{"formula": "an O vacancy with 2 N in place of 2 O beside it near the interface of amorphous SiO2 on amorphous InGaZnO4 (model 2)", "case": "0.5 Å into the amorphous InGaZnO4 from interface 2", "xc": "r²SCAN", "remark": "one site in one model; the glass itself may hold the carrier; involves a charge at which two N have bonded as N2 or its anion; the defect moves or rebonds away from this site; a nearby site is lower; a lower state of another sort isn't counted; includes a wider rearrangement of the stack; an unsure charge correction; the same calculation in HSE06 missed its lab check", "trap energy ET − EV for the +5/+3 transition, with respect to the a-InGaZnO4 valence band [eV]": 0.98}
{"formula": "In on Hf's site near the interface of amorphous HfO2 on amorphous InGaZnO4", "case": "5.7 Å into the amorphous HfO2 from interface 1, at a site bonded to 7 O", "xc": "HSE", "remark": "one site in one model; a metastable level; involves a charge at which the stack's own anions bond to each other; not converged with the cell's size; this method missed its lab check", "trap energy ET − EV for the +1/0 transition, with respect to the a-InGaZnO4 valence band [eV]": 2.36, "trap level (+1/0) below EC of a-InGaZnO4 [eV]": 0.27, "trap energy ET − EV for the +1/0 transition, with respect to the a-HfO2 valence band [eV]": 1.94, "trap level (+1/0) below EC of a-HfO2 [eV]": 3.61}
{"formula": "interstitial O near the a-Al2O3/a-InGaZnO4 interface", "case": "d = 5.0 Å from interface 2 into a-Al2O3, bonding: 1 O (q = +2), 3 Al (q = -2)", "xc": "HSE", "remark": "one site in one model; its depth differs with its charge; this method missed its lab check", "trap energy ET − EV for the 0/-2 transition, with respect to the a-InGaZnO4 valence band [eV]": 2.13, "trap level (0/-2) below EC of a-InGaZnO4 [eV]": 0.49, "trap energy ET − EV for the 0/-2 transition, with respect to the a-Al2O3 valence band [eV]": 1.83, "trap level (0/-2) below EC of a-Al2O3 [eV]": 3.61}